{"compound": "cubic aluminum (Al)", "space_group": "#225", "system": "pair of substitutional manganese (replacing aluminum) and interstitial hydrogen atoms, supercell of 108 sites, pair distance 1.70 Å, 4 shared host neighbours, H with 5 neighbouring Al", "method": "r²SCAN", "shortest hydrogen-aluminum distance [angstrom]": 2.03}
{"compound": "tetragonal copper dialuminide (CuAl2)", "space_group": "#140", "system": "V_Cu–H complex, H adjacent to 2 Al", "method": "r²SCAN", "shortest hydrogen-aluminum distance [angstrom]": 1.66, "shortest distance from H to the ideal lattice position of a remaining Al atom [angstrom]": 1.41, "off-centre distance of H from the nearest Cu vacancy site [angstrom]": 3.5}
{"compound": "hexagonal Ti2AlC", "space_group": "#194", "system": "H_{i}, another low-lying interstitial site, hydrogen adjacent to 3 aluminum and 2 titanium atoms, 1.76 Å from the nearest aluminum position in the perfect crystal", "method": "r²SCAN", "shortest hydrogen-aluminum distance [angstrom]": 1.98, "shortest hydrogen-titanium distance [angstrom]": 2.20}
{"compound": "cubic ScAl", "space_group": "#221", "system": "V_Al–H complex, H coordination: 1 Al + 4 Sc", "method": "r²SCAN", "shortest hydrogen-aluminum distance [angstrom]": 1.83, "shortest hydrogen-scandium distance [angstrom]": 2.30, "H–vacancy distance (vacancy on the nearest ideal Al site) [angstrom]": 1.67}
{"compound": "hexagonal vanadium aluminum carbide (V2AlC)", "space_group": "#194", "system": "hydrogen diffusing interstitially, highest TS for 2D diffusion in the (001) plane, H coordination: 1 Al + 2 V", "method": "r²SCAN", "shortest hydrogen-aluminum distance [angstrom]": 1.65, "shortest hydrogen-vanadium distance [angstrom]": 1.71, "distance from H to the nearest ideal Al lattice site [angstrom]": 1.46, "jump length of H [angstrom]": 1.71}
{"compound": "tetragonal titanium trialuminide (TiAl3)", "space_group": "#139", "system": "hydrogen diffusing interstitially, highest TS for 2D diffusion in the (001) plane, H coordination: 2 Al + 1 Ti", "method": "r²SCAN", "shortest hydrogen-aluminum distance [angstrom]": 1.74, "shortest hydrogen-titanium distance [angstrom]": 1.79, "distance from H to the nearest ideal Al lattice site [angstrom]": 1.52, "jump length of H [angstrom]": 1.42}